DFT results

When 3-atom Pt cluster on the clean buckled-dimer Si(100)-p(2×2) surface (putative ground state, reactive adsorption included) is calculated with rev-vdW-DF2 (remark: the same calculation in r2SCAN+rVV10 missed its lab check; it reacts with the surface, and a lower structure may well be missing), the per-atom energy with the bulk metal as zero is -0.43 eV.

When the reaction H(g) + Cl* → HCl(g) (abstraction by a radical) at a surface C atom on otherwise H-covered 4H-SiC(000-1) (a neighbouring C bears H, 0.98 nm² cell) is calculated with RPBE//r2SCAN+rVV10 (remark: r2SCAN+rVV10 missed its lab check on barriers), the barrier height referenced to the adsorbed state is 0.08 eV, the TS energy vs. separated reactants is 0.12 eV, the Eb,rev referenced to the adsorbed products is 1.32 eV and the ΔE‡_overall, largest rise from any state to a subsequent one, desorption step included is 0.12 eV.

We ran scalar-relativistic Hartree-Fock on a single gas-phase pair of neutral Cr and Zr atoms (lowest state found, referenced to the free atoms) (remark: not checked against measurements) and found that its V(r = 1.2 Å) is 44.44 eV, its V(r = 1.3 Å) is 29.03 eV, its V(r = 1.4 Å) is 19.49 eV, its V(r = 1.5 Å) is 13.34 eV, its V(r = 1.6 Å) is 9.312 eV and its V(r = 1.8 Å) is 4.830 eV.

We ran ωB97M(2)//PBE0-D3(BJ) on the gas-phase reaction Si(OH)(OtBu)3 + HF → SiF(OH)(OtBu)2 + tBuOH (remark: not checked against measurements) and found that its reaction enthalpy at 298 K is -34.3 kJ mol⁻¹.

When the gas-phase dissociative ionization e⁻ + Ni(OH)(acac) → Ni(OH)⁺ + acac + 2 e⁻ (acac: acetylacetonato) is calculated with PBE0-D3(BJ)//ωB97X-D3(BJ) (remark: not checked against measurements), the thermodynamic energy threshold E_thr at 0 K is 12.49 eV.

When a defect pair of a missing Si atom and a H interstitial defect in zincblende SiGe (an ordered alloy, charge 0, spin 1/2, about Cs symmetry, nucleus: Ge with 3 Si at 2.39 to 2.40 Å, with the most spin) is calculated with HSE06 hybrid DFT (remark: the isotropic part lacks core polarization), the ⁷³Ge A-tensor principal component with the smallest absolute value is -133 MHz, the germanium-73 hyperfine tensor eigenvalue with the middle absolute value is -133 MHz and the largest-magnitude principal value of the ⁷³Ge hyperfine tensor is -199 MHz.

We ran r2SCAN+rVV10//rev-vdW-DF2 on the reaction Ru(C2H4)* → Ru* + C2H4* on Ru(10-15) (remark: the same calculation in rev-vdW-DF2 missed its lab check; no saddle was found on the path) and found that its Ea along the proposed path (from the adsorbed reactant) is 0.27 eV.

We ran optB88-vdW on rev-vdW-DF2 geometries on an ordered monolayer of the alkyne C14H26 (R-C≡CH → RCC* + ½ H2, R = dodecyl) on bare Cu(111) surface (remark: not checked against measurements; a small difference, which magnifies errors) and found that its energy change per molecule added on taking the packing density from 3.64 to 4.55 per nm² (negative if energy is released) is -2.0 eV and its energy change per molecule added on taking the packing density from 4.55 to 5.21 per nm² (negative if energy is released) is -1.7 eV.

We ran harmonic transition-state theory on RPBE//rev-vdW-DF2 on the reaction MoCp2* → Mo(cyclo[CCHCHCHCH])(Cp)* + H* on Si-terminated Mo3Si(110) and found that its log10 k_fwd (s⁻¹) at 200 °C is 12.4, its log10 k_fwd (s⁻¹) at 300 °C is 12.6, its log10 k_fwd (s⁻¹) at 400 °C is 12.8 and its log10 of the backward rate constant in site⁻¹ s⁻¹ at 300 °C and unit coverages is 5.2.

We ran rev-vdW-DF2//r2SCAN+rVV10 on WCl6 adsorbed on a free monolayer of MoS2 (coverage 0.72 per nm², intact) (remark: not checked against measurements) and found that its adsorption energy (negative if bound) is -0.50 eV.

We ran rev-vdW-DF2//r2SCAN+rVV10 on the reaction N-AlEt2* + N2H4 → N-AlEt(NHNH2)* + C2H6 (co-reactant's ligand exchange; following N-H* + AlEt3 → N-AlEt2* + C2H6; the grafted Al is bonded to one N and one NH2 of the surface) on AlN(10-10), with one NH2 on each top Al and one H on each top N (0.93 nm² cell) (remark: not checked against measurements) and found that its precursor-state adsorption energy before reaction (negative = bound) is -0.49 eV, its reaction energy after desorption of the gaseous product, relative to the separated reactants is -1.01 eV, its reaction energy at the most stable site found, from separated reactants to separated products is -1.25 eV, its reaction energy ΔE, separated reactants → adsorbed products (before desorption) is -1.16 eV and its desorption energy of the gaseous product is 0.15 eV.

We ran r2SCAN meta-GGA on a defect pair of a C atom occupying an O lattice site and a C atom occupying an O lattice site in baddeleyite (zirconia) (charge 0, at a 4-fold site of O and a 3-fold site of O, C1 symmetry, atom: the other of the defect's two C, with 1 C and 3 Zr as neighbours) and found that its largest eigenvalue of the on-site force-constant matrix (all other atoms held fixed) is 45.0 eV/Å², its second-largest eigenvalue of the single-atom Hessian (all other atoms frozen) is 22.7 eV/Å² and its lowest eigenvalue of the single-atom Hessian (all other atoms frozen) is 6.12 eV/Å².